{"formula": "ordered PbSe0.6Te0.4", "sg": "C2/m, #12", "case": "neutral Cu interstitial, 30-atom supercell, elemental reference states", "xc": "PET-OMat-S (machine-learned potential)", "E_form [eV]": 0.7}
{"formula": "HfMoN2", "sg": "P-6m2, #187", "case": "neutral missing N atom, 36-atom supercell, elemental reference states", "xc": "PBE", "E_form [eV]": 0.4}
{"formula": "ordered Sn0.125Ge0.875", "sg": "I-42m, #121", "case": "neutral missing Sn atom, 32-atom simulation cell, Sn-rich chemical potentials", "xc": "PET-OMAD-S (machine-learned potential)", "E_form [eV]": 2.2}
{"formula": "A15 triniobium germanide", "case": "neutral missing Ge atom, 32-atom simulation cell, Nb-rich chemical potentials", "xc": "PBEsol", "E_form [eV]": 3.3}
{"formula": "In3Ga2AlN6", "sg": "Cm", "case": "neutral Ga-on-In antisite (site 1 of 3), 36-atom cell, from the pure elements", "xc": "SevenNet-l3i5 (machine-learned potential)", "E_form [eV]": -1.3}
{"formula": "Ti3Se4", "sg": "P63/m, #176", "case": "neutral missing Se atom (6-fold site), 28-atom simulation cell, Se-rich chemical potentials", "xc": "PBE", "remark": "doubtful: it includes the strain energy of another functional's geometry", "E_form [eV]": 3.3}
{"formula": "Cd5Se2Te3", "sg": "Cm", "case": "neutral Cd-on-Te antisite (site 3 of 3), 30-atom cell, from the pure elements", "xc": "RPBE", "remark": "doubtful: it includes the strain energy of another functional's geometry", "E_form [eV]": 2.8}
{"formula": "Ti5Nb", "sg": "P6/mmm, #191", "case": "neutral antisite Ti on the Nb sublattice, 36-atom simulation cell, Ti-rich chemical potentials", "xc": "PBE", "E_form [eV]": 0.0}